Simulation summary

Formula, Symmetry, System, Method, Result
ordered Hf0.5Zr0.5O2, "P21/m, no. 11", -, DFT (LDA), calculated E_g (direct) 4.196 eV
ScRuBi2O6, "R3, no. 146", "substitutional Sn impurity at the Bi site (Sn_Bi) (site 1 of 2), on 1 of 6 sublattice sites", DFT-PBEsol, total magnetic moment per cell 3.995 Bohr magnetons; largest single-site spin moment (m_max) 1.030 Bohr magnetons